(101) face of alpha-cristobalite SiO2 with 2.4 O-bound trimethylsilyl groups and 2.4 OH groups per square nanometre, F atom (bonded to Ta; accepting an H bond from O; one of 4 alike) of intact adsorbed TaF5, at a coverage of 0.61/nm² | PBEsol ΔSCF on r2SCAN+rVV10 geometries (remark: its lab check passed, but had no case like this; one of several forms of this termination) | EB(F 1s) (adsorbate-free surface E_vac = 0, calibrated to one experimental line) 690.57 eV
substrate-free HfO2 film 8 cation layers thick, cut parallel to the (100) plane of the tetragonal P42/nmc crystal, top and bottom surfaces each with 4 H2O added per 37 Å², Miller indices of the 3.6 × 3.6 × 5.2 Å cell | r2SCAN on r2SCAN+rVV10 geometries (remark: not checked against measurements; it may have no barrier to the lower form; some molecules are loosely bound and turn easily; sensitive to the arrangement of H; only metastable) | abs(E_vac(top face) − E_vac(bottom face)) 0.05 eV